We ran r²SCAN on Lu2Cu2O5 (Pna21, No. 33) and found that its 5d orbital population per Lu atom (occupied states) is 1.2, its Lu 5d-band center vs. VBM (occupied states) is -3.83 eV, its 4f orbital population per Lu atom (occupied states) is 14, its Lu 4f-band center vs. VBM (occupied states) is -2.56 eV, its 3d orbital population per Cu atom (occupied states) is 9.2 and its Cu 3d-band center vs. VBM (occupied states) is -2.29 eV.
We ran r²SCAN on Sc6Sb2As3Te (C2/m) and found that its 5p orbital population per Te atom (occupied states) is 4.7 and its occupied Te 5p band center relative to the Fermi level is -4.00 eV.
When Heusler Co2NbSn is calculated with r²SCAN, the 5p orbital population per Sn atom (occupied states) is 3.1 and the occupied Sn 5p band center relative to the Fermi level is -4.82 eV.
When Ca2CuSn (P4/mmm, No. 123) is calculated with r²SCAN, the 3d orbital population per Cu atom (occupied states) is 9.9, the occupied Cu 3d band center relative to the Fermi level is -2.73 eV, the 5s orbital population per Sn atom (occupied states) is 1.7, the occupied Sn 5s band center relative to the Fermi level is -7.07 eV, the 5p orbital population per Sn atom (occupied states) is 3.5 and the occupied Sn 5p band center relative to the Fermi level is -1.93 eV.